initially bare tetragonal SrTiO3(001), TiO2-ended, after adsorbing 5.0 HCl per nm², 1.21 nm² cell
functional: r2SCAN+rVV10
remark: a rebuilt layer, which a real surface needn't reach; from a provisional projection
average Cl–Ti ICOHP of added Cl bonded to 1 Ti: -3.94 eV
mean chlorine–titanium bond order (ICOBI) for added chlorine bound to 1 Ti: 0.75